Computed values

r²SCAN gives Ru5Ge in P2/m a minimum distance from Ge to its nearest neighbors of 2.672 angstrom and a maximum distance from Ge to its first-shell neighbors of 2.780 angstrom.
r²SCAN predicts that AlGeO3 in P-31m (at 5 GPa) (remark: doubtful: two programs disagree under PBEsol) has a minimum distance from Ge to its nearest neighbors of 1.776 angstrom and a maximum distance from Ge to its first-shell neighbors of 1.776 angstrom.